DFT results

Task: estimate the PBE0-D4//rev-vdW-DF2 result for solid Co(C5Me5)(cod) (molecular solid, space group: P21/c, formula units per primitive cell: 4) (remark: the same calculation in rev-vdW-DF2 missed its lab check on differences between like compounds).
Answer: static sublimation energy without vibrational contributions 92.7 kJ mol⁻¹, subl. enthalpy (298 K, ΔE$_{static}$ − 2RT approximation) 87.8 kJ mol⁻¹ and D4 term of the sublimation energy excluding zero-point and thermal effects 107.3 kJ mol⁻¹